{"formula": "W diffusion along the (10-12)[1-210] symmetric tilt grain boundary in hcp Ru", "xc": "DFT (PBEsol)", "remark": "the same calculation in r2SCAN missed its lab check", "E_seg relative to the most stable bulk Ru site (negative = bound) [eV]": -0.25}